MnCoPtNi (P4/mmm)
functional: PBE
V/N: 12.6 Å^3/atom

Mg2LiAu (R-3m), superlattice period 2 + 2
functional: PBEsol
V/N: 18.1 Å^3/atom

ordered TaNbCTe0.5S0.5 (Pmm2), superlattice period 3 + 3
functional: PET-OMAD-S (machine-learned potential)
V/N: 14.6 Å^3/atom

PdAu (P-6m2)
functional: r2SCAN
V/N: 16.5 Å^3/atom

Ga2AsP (P-4m2), 3 + 3 superlattice
functional: PBE
V/N: 22.2 Å^3/atom

CsSnClIBr (P4/mmm), superlattice period 1 + 1
functional: r2SCAN
V/N: 41.0 Å^3/atom

ordered W0.75Mo0.25 (P42/mmc)
functional: MACE-MPA-0 (machine-learned potential)
V/N: 16.2 Å^3/atom

ZnPbHg2S2Te2 (P3m1), superlattice period 2 + 2
functional: r2SCAN
V/N: 30.7 Å^3/atom